Calculated properties

Ba4Zr3O10 member of the Ruddlesden-Popper homologous series, at zero stress by GGA-PBEsol (remark: not checked against measurements) → energy relative to 3 perovskite BaZrO3 + 1 rock-salt BaO -207.1 meV per formula unit